Computed values

| Compound | Space group | Method | Calculated bandgap energy [eV] |
|---|---|---|---|
| Sc₄Au₄Te₇Se | R3m | HSE06 hybrid DFT | 0.68 |